Relaxed structures from a DFT study of cleavage through a sheet of Al on Ru sites in the (0001) plane of Ru (P63/mmc); 5.26 Al per nm² or 1 per 3 primitive cells of the plane, neutral cell, cut between atomic planes 2.13 Å apart

They can include metastable forms, forms that only their symmetry keeps from distorting, and reference structures, such as a clean host or a free molecule. Many lattices were held, and may come from another functional. Learned potentials proposed many of the starting structures, and made any amorphous part.

A slab (24 Ru atoms), relaxed in r2SCAN with the first 6 atoms held:
24
Lattice="4.0563 -2.3419 0 4.0563 2.3419 0 0 0 27.4" pbc="T T F"
Ru 2.704 -1.561 12.641
Ru 1.352 0.781 12.641
Ru 4.057 0.781 12.641
Ru 1.352 -0.781 14.771
Ru 4.057 -0.781 14.771
Ru 2.704 1.561 14.771
Ru 1.352 -0.781 6.313
Ru 4.057 -0.781 6.313
Ru 2.704 1.561 6.313
Ru 2.704 -1.561 8.363
Ru 1.352 0.781 8.363
Ru 4.057 0.781 8.363
Ru 1.352 -0.781 10.497
Ru 4.057 -0.781 10.497
Ru 2.704 1.561 10.497
Ru 2.704 -1.561 16.914
Ru 1.352 0.781 16.914
Ru 4.057 0.781 16.914
Ru 1.352 -0.781 19.048
Ru 4.057 -0.781 19.048
Ru 2.704 1.561 19.048
Ru 2.704 -1.561 21.098
Ru 1.352 0.781 21.098
Ru 4.057 0.781 21.098

A slab (1 Al and 23 Ru atoms), relaxed in r2SCAN with the first 6 atoms held:
24
Lattice="4.0563 -2.3419 0 4.0563 2.3419 0 0 0 27.4" pbc="T T F"
Ru 2.705 -1.561 12.641
Ru 1.353 0.781 12.641
Ru 4.057 0.781 12.641
Ru 1.353 -0.781 14.771
Ru 4.057 -0.781 14.771
Ru 2.705 1.561 14.771
Ru 1.352 -0.78 6.311
Ru 4.058 -0.78 6.311
Ru 2.705 1.56 6.311
Ru 2.705 -1.561 8.361
Ru 1.353 0.781 8.357
Ru 4.057 0.781 8.357
Ru 1.349 -0.779 10.494
Ru 4.061 -0.779 10.494
Ru 2.705 1.557 10.494
Ru 2.705 -1.561 16.932
Ru 1.353 0.781 16.885
Ru 4.057 0.781 16.885
Ru 1.355 -0.782 19.011
Ru 4.055 -0.782 19.011
Ru 6.761 -0.778 19.011
Ru 1.353 0.781 21.111
Ru 4.057 0.781 21.111
Al 2.705 -1.561 21.274

A periodic cell of the crystal with a sheet of the guest (AlRu23), relaxed in r2SCAN:
{"group": "P-62m", "cell": {"a": 4.684, "c": 17.098}, "sites": [["Al", "1a", 0, 0, 0], ["Ru", "1b", 0, 0, 0.5], ["Ru", "2c", "1/3", "2/3", 0], ["Ru", "2d", "1/3", "2/3", 0.5], ["Ru", "2e", 0, 0, 0.249], ["Ru", "4h", "1/3", "2/3", 0.2514], ["Ru", "6i", 0, 0.3332, 0.3748], ["Ru", "6i", 0, 0.3335, 0.1271]]}
